CO adsorbed on Rh(111) precovered with 6.0 N per nm², 1.01 nm² cell by rev-vdW-DF2 (remark: the layer has a lower arrangement that the search missed) => shortest C–Rh bond length between adsorbate and surface 1.85 angstrom, adsorbate C–O bond length 1.15 angstrom
RhSi [#62], W_{Si} by DFT-PBEsol (remark: not checked against measurements) => ΔEf relative to the most stable W site (Rh-rich limit set by E_f = 0 for a native defect) 0.00 eV, ΔEf relative to the most stable W site (Si-rich limit set by E_f = 0 for a native defect) 3.70 eV, E_f − E_f,min for W sites at mid-range chemical potentials 0.68 eV
clean W(110) surface, C atom (in C2H5S; bonded to 3 H and C) of the adsorbed product of the step EtSH → SEt* + H* (EtSH dissociates at a bond to H), coverage 0.88 per nm² by RPBE ΔSCF on r2SCAN+rVV10 geometries (remark: not checked against measurements; the product may have lower forms) => core-level C 1s binding-energy shift (relative to C bonded to 3 H and C in gaseous EtSH, after adding the adsorbate-free surface's work function) -1.08 eV
amorphous In-Ga-Zn oxide (In:Ga:Zn = 1:4:1), O atom (bonded to 1 In, 1 Ga and 1 Zn at 1.87 to 2.14 Å), defect-free, quenched sample 1 by DFT-r2SCAN (remark: such values missed their lab check; a learned potential made the glass) => ¹⁷O C_Q 5.01 MHz, electric-field-gradient (EFG) asymmetry η 0.58
breaking of the Si-N bond by HF2⁻(aq) in SiN_x modeled as the cluster Si(NH2)3-NH2, 3 further explicit waters, etchant at 1 mol/L, associative path by PBE0-D3(BJ)/SMD//B3LYP-D4 (remark: this method missed its lab check; the change with temperature is unreliable; ωB97M-V's Si-N barriers are far below those from measured etch rates) => log10 of the pseudo-first-order Eyring rate constant per bond in s⁻¹ at 80 °C and 1 mol/L etchant 6.1
single S-for-Co substitution 0.7 Å under the terminating Si plane of CoSi2(111), S relaxes off the site by RPBE on rescaled rev-vdW-DF2 geometries (remark: the same calculation in rev-vdW-DF2 missed its lab check on pure metals; the thin clean slab is slightly more stable with its upper planes slid) => S-for-Co replacement energy (reservoirs: gaseous H2S minus H2, ferromagnetic bulk Co) 0.94 eV, seg. energy (ref. like site at depth 3.8 Å, negative favors this site) -1.45 eV
AlN(10-10) (clean surface), C atom (in CF; bonded to F, and to N and Al of the surface) of reacted CF2 (split into CF (on Al and N) and F (on Al)), coverage 1.08 per nm² by r2SCAN ΔSCF on r2SCAN+rVV10 geometries (remark: not checked against measurements; other products may be lower) => ΔBE_initial(C 1s) vs. C bonded to 2 F in CF2(g) -2.34 eV
[InF5(H2O)]²⁻ dissolved in water, octahedral, singlet by B3LYP-D4/C-PCM with no outer waters => d_min(In–F) 2.093 angstrom, longest In–F bond distance 2.098 angstrom, bond length R(In–OH₂) 2.366 angstrom
Si-I, Co_{Si}, neutral, 1 unpaired electron, 1e20 defects/cm³ by r2SCAN + T-matrix and Boltzmann transport (remark: this method missed its lab check; leaves out scattering by the defect's spin or reorientation; rough, as its electronic state depends on the k-points) => drop in κ_lat at T = 300 K 74 %, defect contribution to the thermal resistivity at 300 K 17 m K/kW
rutile SnO2 [P42/mnm], W on Sn's site, net spin 0 μB at charge +2 and 1 μB at charge +1 by DFT-HSE06 (remark: such barriers missed their lab check, and real ones can be far lower) => classical barrier for electron capture at charge state +2 (configuration-coordinate diagram) 0.00 eV, Marcus-theory energy barrier to electron capture, initial charge +2 0.00 eV, classical hole capture barrier at charge +1 from the configuration coordinate diagram 0.40 eV, Marcus activation energy for hole capture by the defect in charge state +1 0.39 eV
scission of surface-bound CH3OH into surface-bound CH3 and OH on Mo(111) by optB88-vdW//rev-vdW-DF2 (remark: the same calculation in rev-vdW-DF2 missed its lab check) => activation energy (Ea) relative to the adsorbed reactant state 0.98 eV, saddle-point energy with respect to the gaseous reactant 0.05 eV
gas-phase ligand exchange MoH2Cp2 + Al(CH3)3 → MoH2(CH3)Cp + Al(CH3)2Cp by r2SCAN-D4//ωB97X-D3(BJ) (remark: not checked against measurements) => reaction enthalpy ΔHr (298 K) 230.1 kJ mol⁻¹
amorphous SiO2 surface with OH at an areal density of 4.1 nm⁻², O atom (in a molecule with no bond to the surface; bonded to C; accepting 2 H bonds from O) of intact adsorbed acetic acid, coverage 0.69 per nm² by PBEsol ΔSCF on r2SCAN+rVV10 geometries (remark: not checked against measurements; one small patch, and a learned potential made the glass; the surface is metastable, as it has a lower form) => O 1s CLS vs. C-bonded O in gas-phase AcOH 0.12 eV
gaseous SnCpMe3, name: (cyclopentadienyl)trimethyltin by ωB97M-V//ωB97X-D3(BJ) => carbon 2p content of the orbital vacated by vertical electron removal 99 %, RMS radius of the vertically ionized orbital 1.8 angstrom
O vacancy in amorphous In–Zn–O with a cation ratio In:Zn of 1:1, 162-atom sample no. 1, Fermi level at the conduction band minimum, against ½O2 by DFT-HSE06 (remark: a learned potential made the glass; not checked against measurements; corrected for the glass's own relaxation) => E_f at the most stable site (q = +2) 1.70 eV
single gas-phase pair of neutral Ne and Cs atoms, lowest electronic state found, relative to the separate atoms by scalar-relativistic Hartree-Fock (remark: not checked against measurements) => pair interaction energy at an interatomic distance of 0.2 Å 9739.1 eV, pair interaction energy at an interatomic distance of 0.25 Å 6007.4 eV, pair interaction energy at an interatomic distance of 0.3 Å 3994.4 eV, pair interaction energy at an interatomic distance of 0.4 Å 1986.0 eV, pair interaction energy at an interatomic distance of 0.45 Å 1438.4 eV, pair interaction energy at an interatomic distance of 0.5 Å 1066.1 eV
a C dangling bond (backed by three C, a C on a Si site of the top layer) near the interface of SiO2 on the polar faces of 4H-SiC (model 4), 1.1 Å into the 4H-SiC from interface 1, the Si face, (0001), of 4H-SiC against SiO2 by DFT-HSE06 (remark: one site in one model; shallow levels aren't counted) => q(EF = E_VBM), 4H-SiC 1 e, stable charge state at the CBM of 4H-SiC 0.00 e
clean α-Al2O3(0001) surface, C atom (bonded to N and 2 C; C-N 1.36 Å, C-C 1.40 to 1.41 Å) of intact adsorbed benzotriazole, coverage 0.73 per nm² by HSE06 ΔSCF on r2SCAN+rVV10 geometries (remark: not checked against measurements) => core-level C 1s binding-energy shift (relative to C bonded to N and 2 C in gaseous benzotriazole, 1.38, 1.40 and 1.41 Å from its heavy neighbours) -0.24 eV
amorphous multicomponent oxide with In, Ga and Zn cations in a mole ratio of 2:1:1, O atom (bonded to 1 In, 1 Ga and 1 Zn; to 1 In, 1 Ga and 2 Zn without the defect; 3.93 Å from the defect) at an O vacancy holding two H (charge 0; as two H on metals; the missing O was bonded to 4 In; nearest metals In at 1.9 Å, In at 2.4 Å, In at 2.6 Å, In at 3.5 Å and In at 3.6 Å) by LAK on r2SCAN geometries (remark: such values missed their lab check; a learned potential made the glass; includes a lasting rearrangement of the glass) => ¹⁷O C_Q 4.29 MHz
H-covered GaN(0001)-(2×2) surface with N adatoms, neutral Be atom on Ga's site, 1.05 nm² cell by HSE06-D3(BJ)//r2SCAN+rVV10 (remark: r2SCAN+rVV10 missed its lab check; may include the trapping of the dopant's carrier; the polar slab has an unscreened field) => segregation energy from the fifth atomic layer to the top atomic layer (a covered site) (negative if favourable) -0.62 eV
reaction Ni(CO)3* → Ni(CO)2* + CO* on Al/Ni-terminated NiAl(110) precovered with 5.3 Al(CH3) per nm², 0.94 nm² cell by rev-vdW-DF2 (remark: this method puts whole depositions too far uphill) => ΔE of reaction with adsorbates at infinite separation -0.77 eV
single Pd atom on freestanding 1T-SnS2 monolayer with two S vacancies at nearest sites on opposite faces, where it lands by r2SCAN+rVV10 => Pd Bader charge -0.20 e, Hirshfeld-partitioned spin magnetization on Pd 0.00 μ_B, M_tot 0 μ_B, shortest Pd–S distance d_min 2.43 angstrom, shortest Pd–Sn distance d_min 2.52 angstrom
ferroelectric LiTaO3, Ar_{i} by DD-RSH-CAM (remark: the carriers may be the host's own; a lower state may be missing; the guest may have taken a host atom's site; this method missed its lab check) => (+4/+3) charge transition level above the VBM 1.98 eV, (+4/+3) charge transition level below the CBM 4.65 eV, (+3/+2) charge transition level above the VBM 2.32 eV, (+3/+2) charge transition level below the CBM 4.30 eV, (+2/0) charge transition level above the VBM 2.58 eV, (+2/0) charge transition level below the CBM 4.04 eV
amorphous InGaZnO4 (cooled at 270 K/ps), O atom (bonded to 1 In and 3 Zn; 3.70 Å from the defect) at an O vacancy holding one H (charge -1; as H on metal; the missing O was bonded to 2 In and 1 Ga; nearest metals Zn at 1.7 Å, In at 2.0 Å, In at 2.5 Å, Zn at 3.0 Å and Ga at 3.5 Å) by LAK on r2SCAN geometries (remark: such values missed their lab check; a learned potential made the glass; it may ionize in a larger cell; metals trap two of the electrons, and in HSE06 such forms are almost never as stable as charge +1) => ¹⁷O C_Q 2.32 MHz